## CHCC(O)CCHCHC adsorbate on Ir(111)
rev-vdW-DF2 results
d(C_ads–Ir_surf), shortest: 1.99 Å
max. C-C bond length (adsorbate): 1.50 Å
adsorbate C–O bond length: 1.22 Å